Computed values

According to PBEsol+DMFT, calcium metaniobate in C2/m has a largest persistent d-electron local moment in the paramagnet of 0.055 Bohr magnetons and a largest instantaneous d-shell magnetic moment of 1.368 Bohr magnetons.

According to PBEsol+DMFT, eta-trimanganese dinitride in I4/mmm ((001) plane strained biaxially by +3%, remaining dimensions unchanged) has a largest persistent d-electron local moment in the paramagnet of 4.391 Bohr magnetons and a largest instantaneous d-shell magnetic moment of 4.467 Bohr magnetons.

According to PBEsol+DMFT, L12 CrPt3 in Pm-3m (+0.75% biaxial strain in the (110) plane) has a largest persistent d-electron local moment in the paramagnet of 3.575 Bohr magnetons and a largest instantaneous d-shell magnetic moment of 3.807 Bohr magnetons.

According to PBEsol+DMFT, TiWS2Se2 in Cm has a largest persistent d-electron local moment in the paramagnet of 0.110 Bohr magnetons, a largest instantaneous d-shell magnetic moment of 1.520 Bohr magnetons and a quasiparticle mass enhancement 1/Z of 1.041.

At the PBEsol+DMFT level, delafossite CuAlO2 in R-3m (+0.8% uniaxial strain along [11-20]) shows a largest persistent d-electron local moment in the paramagnet of 0.006 Bohr magnetons and a largest instantaneous d-shell magnetic moment of 0.365 Bohr magnetons.

According to PBEsol+DMFT, B2 MnPd in Pm-3m (remark: not the ground state) has a largest persistent d-electron local moment in the paramagnet of 3.978 Bohr magnetons and a largest instantaneous d-shell magnetic moment of 4.054 Bohr magnetons.

At the PBEsol+DMFT level, Zr2VMn in R-3m shows a largest persistent d-electron local moment in the paramagnet of 2.031 Bohr magnetons and a largest instantaneous d-shell magnetic moment of 2.599 Bohr magnetons.

At the PBEsol+DMFT level, manganese monotelluride in Cmc21 (+2.4% strain along the [100] axis, no transverse cell relaxation) shows a largest persistent d-electron local moment in the paramagnet of 4.770 Bohr magnetons and a largest instantaneous d-shell magnetic moment of 4.794 Bohr magnetons.

At the PBEsol+DMFT level, FeIr5 in Cmmm (uniaxial strain ∥ [100]: +1.2%) shows a largest persistent d-electron local moment in the paramagnet of 1.335 Bohr magnetons, a largest instantaneous d-shell magnetic moment of 2.233 Bohr magnetons and a quasiparticle mass enhancement 1/Z of 1.632.

At the PBEsol+DMFT level, Ti2NbZn in I4/mmm shows a largest persistent d-electron local moment in the paramagnet of 0.197 Bohr magnetons, a largest instantaneous d-shell magnetic moment of 1.773 Bohr magnetons and a quasiparticle mass enhancement 1/Z of 1.208.

At the PBEsol+DMFT level, infinite-layer CaCuO2 shows a largest persistent d-electron local moment in the paramagnet of 0.240 Bohr magnetons, a largest instantaneous d-shell magnetic moment of 0.793 Bohr magnetons and a quasiparticle mass enhancement 1/Z of 2.100.

At the PBEsol+DMFT level, Heusler FeCo2In in Fm-3m shows a largest persistent d-electron local moment in the paramagnet of 2.677 Bohr magnetons and a largest instantaneous d-shell magnetic moment of 2.853 Bohr magnetons.

At the PBEsol+DMFT level, Cr2PtAu5 in I4/mmm shows a largest persistent d-electron local moment in the paramagnet of 4.449 Bohr magnetons and a largest instantaneous d-shell magnetic moment of 4.516 Bohr magnetons.

At the PBEsol+DMFT level, FeRh2In in P4/mmm shows a largest persistent d-electron local moment in the paramagnet of 3.006 Bohr magnetons and a largest instantaneous d-shell magnetic moment of 3.131 Bohr magnetons.

At the PBEsol+DMFT level, lithium manganese dioxide in P2/c shows a largest persistent d-electron local moment in the paramagnet of 3.859 Bohr magnetons and a largest instantaneous d-shell magnetic moment of 3.941 Bohr magnetons.

At the PBEsol+DMFT level, TiWZn4 in F-43m shows a largest persistent d-electron local moment in the paramagnet of 0.126 Bohr magnetons, a largest instantaneous d-shell magnetic moment of 1.679 Bohr magnetons and a quasiparticle mass enhancement 1/Z of 1.037.